Calculated properties

Q: What does r2SCAN give for NaLa₂Sb₃O₁₁ (No. 201) (along: 1 0 0)?
A: The ideal tensile strength along a cube axis is 20.4 GPa and the tensile strain at the peak stress is 16 %.